When AgLa5Se8 [I-4, tetragonal] is calculated with rev-vdW-DF2 (remark: doubtful: it includes the strain energy of another functional's geometry), the enthalpy of formation is -1.9 eV per atom.

We ran r2SCAN+rVV10 on KAuF4 [P4/mmm] (remark: doubtful: it includes the strain energy of another functional's geometry) and found that its enthalpy of formation is -1.7 eV per atom.

When ordered Ta0.5Nb0.5P [Pc, monoclinic] is calculated with LAK, the enthalpy of formation is -1.0 eV per atom.

When AsHgSr [P-6m2, hexagonal] is calculated with DFT (LDA), the enthalpy of formation is -0.7 eV per atom.

We ran DFT-r2SCAN on MoPt3 [Pmmm, orthorhombic] and found that its enthalpy of formation is -0.3 eV per atom.

When ClPrS [P4/nmm, tetragonal] is calculated with SevenNet-0 (machine-learned potential), the enthalpy of formation is -2.1 eV per atom.

When C7Br9N [Fdd2] is calculated with MS1 (remark: doubtful: it includes the strain energy of another functional's geometry), the enthalpy of formation is 0.2 eV per atom.

When Co2Cu3Ni3 [Pm, monoclinic] is calculated with DFT-r2SCAN, the enthalpy of formation is 0.1 eV per atom.

When ordered PuAs0.75P0.25 [Pm-3m, cubic] is calculated with PET-OMat-S (machine-learned potential), the enthalpy of formation is -1.2 eV per atom.

We ran DFT-r2SCAN on Cd3MgS3Se [Amm2] and found that its enthalpy of formation is -1.0 eV per atom.

We ran PET-OMAD-S+D3(BJ) (machine-learned potential) on AsBrSe [P63mc, hexagonal] and found that its enthalpy of formation is -0.4 eV per atom.

We ran PBEsol+D3 on SbInO3 [Pnma] and found that its enthalpy of formation is -1.4 eV per atom.

We ran DFT (LDA) on Ir7Ta [Fm-3m, cubic] (remark: doubtful: it includes the strain energy of another functional's geometry) and found that its enthalpy of formation is -0.3 eV per atom.

We ran mBEEF on LaCoBi2 [P4/nmm] (remark: doubtful: it includes the strain energy of another functional's geometry) and found that its enthalpy of formation is -0.6 eV per atom.

We ran SCAN+rVV10 on NbW3S7Te [P3m1] and found that its enthalpy of formation is -0.8 eV per atom.

When As4La2MnPt3 [P-4m2, tetragonal] (spin-polarized, FM) is calculated with SCAN+rVV10, the enthalpy of formation is -1.1 eV per atom.

We ran PET-OMat-S (machine-learned potential) on CuRuNb2 [P4/mmm] and found that its enthalpy of formation is 0.0 eV per atom.

When SnSeTe [P3m1] is calculated with DFT (LDA) (remark: doubtful: it includes the strain energy of another functional's geometry), the enthalpy of formation is -0.2 eV per atom.

When BaYSe2Cl [P4/mmm] is calculated with PET-MAD-S 1.6+D3(BJ) (machine-learned potential), the enthalpy of formation is -2.4 eV per atom.

When Cl4In2RbTl [P2/m, monoclinic] is calculated with DFT (LDA) (remark: doubtful: it includes the strain energy of another functional's geometry), the enthalpy of formation is -1.2 eV per atom.

We ran DFT-r2SCAN on LiLuNiGe [F-43m] and found that its enthalpy of formation is -0.6 eV per atom.

We ran rev-vdW-DF2 on MgN5Ti4 [Immm, orthorhombic] (remark: doubtful: it includes the strain energy of another functional's geometry) and found that its enthalpy of formation is -1.8 eV per atom.

When NbSe4Te2V2 [P3m1, trigonal] (spin-polarized, FM) is calculated with rev-vdW-DF2, the enthalpy of formation is -0.6 eV per atom.

We ran DFT-HSE06 on AlHg2LiSe4 [I-4, tetragonal] and found that its enthalpy of formation is -0.8 eV per atom.

We ran N12 on FeH6Rb3 [Fm-3m, cubic] and found that its enthalpy of formation is 0.0 eV per atom.

When LiRh7 [Fm-3m, cubic] is calculated with MS-PBEl, the enthalpy of formation is 0.0 eV per atom.

When CGe10SiSn4 [P1, triclinic] is calculated with DFT (LDA) (remark: doubtful: it includes the strain energy of another functional's geometry), the enthalpy of formation is 0.2 eV per atom.

When Al2Fe2Ir2MnTi [P-4m2, tetragonal] is calculated with DFT-PBEsol, the enthalpy of formation is -0.6 eV per atom.

When C2Hf7N2Ti [Pmm2, orthorhombic] is calculated with DFT-r2SCAN, the enthalpy of formation is -1.1 eV per atom.

We ran DFT-r2SCAN on Sc5Ga4 [C2/m] and found that its enthalpy of formation is -0.6 eV per atom.

When BIn2LaOs2 [P4/mmm, tetragonal] is calculated with LAK (remark: doubtful: it includes the strain energy of another functional's geometry), the enthalpy of formation is -0.3 eV per atom.

When LiO6Ti3 [Cm, monoclinic] is calculated with DFT-r2SCAN, the enthalpy of formation is -3.2 eV per atom.